InAsSSe₂ (No. 156); rev-vdW-DF2; volume: 24 Å³/atom
ordered GaSe₀.₅S₀.₅ (No. 160), under biaxial strain of -1% in the (0001) plane; PET-OMat-S+D3(BJ) (machine-learned potential); volume: 23 Å³/atom
Ga₄Al₄TeSe₇ (No. 156); r²SCAN+D3(BJ); volume: 25 Å³/atom
V₆CrGe (No. 200), +2.4% uniaxial deformation along [001]; r²SCAN; volume: 13 Å³/atom